First-principles data

Calculations on amorphous Fe52Co30P11B7 with r2SCAN (remark: a learned potential made the glass) yield a gravimetric density of 7.612 g cm⁻³, a mean coordination number of 12.395, a mean bond length of 2.517 angstrom and an energy of formation from the elements of -0.053 eV atom⁻¹.
With r²SCAN+rVV10, we obtain for non-crystalline (SnO2)0.6(MgO)0.29(ZnO)0.11 (remark: a learned potential made the glass) a gravimetric density of 5.772 g cm⁻³, a Young's modulus of elasticity of 132.589 GPa, an avg. CN of cations of 5.487, a mean bond length of 2.059 angstrom and an energy of formation from the elements of -2.012 eV atom⁻¹.
Calculations on non-crystalline (SnO2)0.561(Ga2O3)0.266(In2O3)0.173 with r²SCAN+rVV10 (remark: a learned potential made the glass) yield a gravimetric density of 6.326 g cm⁻³, a Young's modulus of elasticity of 126.314 GPa, an avg. CN of cations of 5.429, a mean bond length of 2.038 angstrom and an energy of formation from the elements of -1.843 eV atom⁻¹.
With a learned potential, we obtain for non-crystalline (SiO2)0.919(Al2O3)0.081 a specific mass of 2.246 g cm⁻³, a number density of 67.368 atoms/nm³ and a cation coordination number (average) of 4.010.